Simulation summary

1. dimerized surface with Br–Si–NH–Si–H units: VASP (PBE, half hole) right-atom Si 2p core level shift 0.65 eV
2. HS–Si–Si(CH2)–CH3 dimers at +1.5% strain: VASP (PBE, half hole) right-atom Si 2p core level shift 0.06 eV
3. HO–Si(μ-CH2)Si–Cl dimer unit: Quantum ESPRESSO (PBE, equivalent core) right-atom Si 2p core level shift 0.89 eV
4. Si–NH–Si dimer capped with H2N on the left and Br on the right and strained by +1.5%: VASP (PBE, initial state) right-atom Si 2p core level shift 0.89 eV